## In₇P₆Sb [R3m, no. 160], [11̄00]–[112̄0] shear strain: +1.5%
PBEsol results
lowest optical phonon at the zone centre (negative if imaginary): 24.12 cm⁻¹

## CoGaF6 [R-3]
r²SCAN results
lowest optical phonon at the zone centre (negative if imaginary): -839.2 cm⁻¹

## MoV₇ [I4/mmm, no. 139]
PET-OMat-S (machine-learned potential) results
lowest optical phonon at the zone centre (negative if imaginary): 133.1 cm⁻¹

## Mn₂Cd₃SeTe₄ [I4̄m2, no. 119]
PBEsol results
remark: not the ground state
lowest optical phonon at the zone centre (negative if imaginary): 29.16 cm⁻¹

## Zr₂N₂Te [P6₃/mmc, no. 194], -1% biaxial strain parallel to (0001)
PBEsol results
lowest optical phonon at the zone centre (negative if imaginary): 69.70 cm⁻¹

## ZrHfSe₂Te₂ [Cm, no. 8], +3% biaxial strain parallel to (100)
rVV10 results
lowest optical phonon at the zone centre (negative if imaginary): 53.26 cm⁻¹

## SnMg₂O₄ [Pbam, no. 55]
r²SCAN results
lowest optical phonon at the zone centre (negative if imaginary): 111.8 cm⁻¹
mean lattice thermal conductivity at 300 K: 10.50 W/(m K)
mean lattice thermal conductivity at 300 K with a single isotope of each element: 10.71 W/(m K)

## Al₂In₂AsSb₃ [Pmm2, no. 25]
LDA results
lowest optical phonon at the zone centre (negative if imaginary): 41.45 cm⁻¹